Compound  Functional  Remark  Result
SnO/MgAl2Se4 bilayer  r²SCAN+rVV10 with HSE06 band edges  this method failed a lab check: barrier for holes  valence band offset ΔE_v (positive if lower in SnO) 0.727 eV
MoSSe on MoTeSe  r²SCAN+rVV10 with HSE06 band edges  this method failed a lab check: barrier for holes  valence band offset ΔE_v (positive if lower in MoSSe) -0.165 eV
Mo0.5W0.5Te2/MoS2 bilayer  r²SCAN+rVV10 with HSE06 band edges  this method failed a lab check: barrier for holes  valence band offset ΔE_v (positive if lower in Mo0.5W0.5Te2) -1.26 eV
PdSe2/ZrNI bilayer  r²SCAN+rVV10 with HSE06 band edges  this method failed a lab check: barrier for holes  valence band offset ΔE_v (positive if lower in PdSe2) 0.536 eV
CaFI/GeSe bilayer  r²SCAN+rVV10 with HSE06 band edges  this method failed a lab check: barrier for holes  valence band offset ΔE_v (positive if lower in CaFI) 2.07 eV
arsenene on Sb2Te3  r²SCAN+rVV10 with HSE06 band edges  this method failed a lab check: barrier for holes  valence band offset ΔE_v (positive if lower in arsenene) 0.463 eV
phosphorene/GaS bilayer  r²SCAN+rVV10 with HSE06 band edges  this method failed a lab check: barrier for holes  valence band offset ΔE_v (positive if lower in phosphorene) -1.43 eV
SrFI/Bi2Te2Se bilayer  r²SCAN+rVV10 with HSE06 band edges  this method failed a lab check: barrier for holes  valence band offset ΔE_v (positive if lower in SrFI) 1.60 eV